Computed values

We ran HSE06 on In substituting for Si in Fe2Si (No. 164) (1 of 12 replaced) (remark: doubtful: it includes the strain energy of another functional's geometry) and found that its substitution energy E_sub is -0.29 eV.

We ran rVV10 on Si substituting for S in 1T-NbS2 (1 of 18 replaced) and found that its mean density of states in a window of roughly ±0.4 eV centred on EF is 0.532 states/eV per atom.

When Sc2ZrGaN (P4/mmm) is calculated with mBEEF, the mean density of states in a window of roughly ±0.4 eV centred on EF is 0.509 states/eV per atom.

When Ag substituting for Sc in wolframite-type ScTaO4 (1 of 4 replaced) is calculated with PBEsol, the calculated largest spacing between adjacent energy levels near the Fermi level is 2.697 eV and the calculated HOMO-LUMO energy gap ΔEHL is 0.036 eV.

We ran DSH on N substituting for C (site 6 of 6) in Si2C3 (No. 8) (1 of 30 replaced) and found that its calculated largest spacing between adjacent energy levels near the Fermi level is 1.438 eV, its calculated HOMO-LUMO energy gap ΔEHL is 1.438 eV, its net μ_spin per cell is 1 μB and its highest spin magnetic moment among all atomic sites is 0.355 μB.

We ran GW (G0W0@r²SCAN) on a neutral vacant O site in Na2Pd3O4 (No. 71) (36-atom host supercell) and found that its calculated largest spacing between adjacent energy levels near the Fermi level is 1.195 eV and its calculated HOMO-LUMO energy gap ΔEHL is 1.195 eV.

We ran r2SCAN on Ta2Cr2MoFe (C2/m) and found that its mean density of states in a window of roughly ±0.4 eV centred on EF is 0.719 states/eV per atom, its spin polarization near the Fermi level is 21.09 % and its highest spin magnetic moment among all atomic sites is 2.473 μB.

We ran HSE06 on Pt substituting for Rh (site 2 of 3) in La2Rh4AgAs3 (C222) (1 in 12) and found that its mean density of states in a window of roughly ±0.4 eV centred on EF is 0.373 states/eV per atom.

We ran PBEsol on a (010)-oriented LaGaSe2 surface (No. 26) (11.6-Å-thick slab) and found that its surface formation energy is 0.86 J/m^2.

We ran HSE06 on Hf2FeIr2CoGa2 (P-4m2) (remark: doubtful: it includes the strain energy of another functional's geometry) and found that its formation energy is -0.69 eV/atom.

We ran r2SCAN on Mo substituting for Ti (next to 6 Al and 6 Ti) in TiAl (No. 51) (1 of 16 replaced) and found that its mean density of states in a window of roughly ±0.4 eV centred on EF is 0.889 states/eV per atom.

We ran r2SCAN on a (110)-oriented Ta5W4Mo surface (No. 123) (9.1-Å-thick slab) and found that its ⟨dNN⟩ is 2.739 angstrom, its slab thickness d between the centres of the outermost atoms is 6.795 angstrom and its minimum interatomic distance is 2.726 angstrom.

We ran PBEsol on Rh8FeCo (No. 65) and found that its density ρ is 11.99 g/cc, its ⟨dNN⟩ is 2.599 angstrom, its a-axis lattice constant is 3.757 angstrom, its lattice parameter b is 18.40 angstrom, its unit-cell parameter c is 3.757 angstrom and its mean nearest-neighbour (NN) distance of cobalt for a coordination number of 12 is 2.593 angstrom.

We ran HSEsol on Pt substituting for Fe in FeIr7 (I4/mmm) (1 in 4) (remark: doubtful) and found that its net μ_spin per cell is 5.168 μB.

When a neutral vacant Fe site in NbFeB4 (No. 191) (24-atom supercell, referenced to the pure elements) is calculated with HSE06 (remark: doubtful: it includes the strain energy of another functional's geometry), the E_f is -1.07 eV.

We ran optB86b-vdW on a neutral vacant Ir site (site 2 of 2) in Mg3Ir2ZnSi2 (No. 156) (32-atom supercell, referenced to the pure elements) (remark: doubtful: it includes the strain energy of another functional's geometry) and found that its E_f is 3.52 eV.